formula	space group	method	result
Ga4Ni5Sr2	Fmmm	r2SCAN	reflectivity at 450 nm 40 %; reflectivity at 550 nm 51 %; reflectivity at 633 nm 59 %; reflectivity at 650 nm 60 %
HfNi5B2	Immm	r2SCAN	Hf 5d electron count per atom (filled states) 3.0; band center ε_5d − EF of occupied Hf states -3.20 eV; Ni 3d electron count per atom (filled states) 8.8; band center ε_3d − EF of occupied Ni states -2.45 eV; B 2p electron count per atom (filled states) 2.8; band center ε_2p − EF of occupied B states -4.47 eV
La3Zn	P4/mmm	r2SCAN	ΔHf -0.19 eV/atom
As4AuCa2Cu3	P-4m2	r2SCAN	imaginary part of the interband dielectric function at 0.5 eV 50; imaginary part of the interband dielectric function at 0.75 eV 31; imaginary part of the interband dielectric function at 1 eV 16; imaginary part of the interband dielectric function at 1.25 eV 10; imaginary part of the interband dielectric function at 1.5 eV 6.8; imaginary part of the interband dielectric function at 2 eV 12
Ce2HfN5V	Cmc21	r2SCAN	total DOS at the Fermi energy calculated with SOC 0.52 per eV per atom
Ca2F2Te	I4/mmm	r2SCAN	pressure coefficient of the band gap dE_g/dP 14.5 meV/GPa; calculated derivative of the band gap with respect to ln V -0.86 eV; calculated direct band gap deformation potential ∂Eg,dir/∂ln V -0.86 eV; inverse volume compressibility 59.2 GPa
InTe2Ti	P-3m1	r2SCAN+rVV10	Drude plasma frequency 2.59 eV; rms band velocity at the Fermi level 4.44 ×10⁵ m/s; ρ0λ product 36.8 ×10⁻¹⁶ Ω m²; ħω_p,min 2.44 eV; ωp,max 2.86 eV; ρλ product along the best axis 34.4 ×10⁻¹⁶ Ω m²
Pt2ScZn	I4/mmm	r2SCAN	real part of the dielectric function at 633 nm -2.2; optical dielectric constant (imaginary part, 633 nm) 21
C3Fe2Y2	C2/m	r2SCAN	volume 13.2 Å³ per atom
CaMg2MnS4	I4/mmm	r2SCAN	hole eff. mass (ab plane) 3.5 m0; hole effective mass along [001] 0.62 m0
C4H4Mo2N2O6	Pbca	r2SCAN+rVV10	ΔE_hull 180 meV atom⁻¹; cohesive energy per atom 5.30 eV/atom; crystallographic density Dx 3.11 g/cc
CaLa3Ru	Cm	r2SCAN	g(EF) 0.89 per eV per atom
CuPd4YZn2	R-3m	r2SCAN	shortest Pd–Cu distance 2.49 Å; shortest Pd–Zn distance 2.61 Å; shortest Y–Pd distance 2.88 Å
AmS2I2	P-1	r2SCAN+rVV10	magnitude of the Am spin magnetic moment with spin-orbit coupling 5.55 Bohr magnetons; magnitude of the S spin magnetic moment with spin-orbit coupling 0.18 Bohr magnetons
CeP2Se6	P42/m	r2SCAN+rVV10	shortest P–Se distance 2.17 Å; shortest Ce–Se distance 2.90 Å
Au4Sc3Zr	R-3m	r2SCAN	imaginary part of the interband dielectric function at 0.5 eV 76; imaginary part of the interband dielectric function at 0.75 eV 38; imaginary part of the interband dielectric function at 1 eV 17; imaginary part of the interband dielectric function at 1.25 eV 11; imaginary part of the interband dielectric function at 1.5 eV 9.1; imaginary part of the interband dielectric function at 2 eV 6.2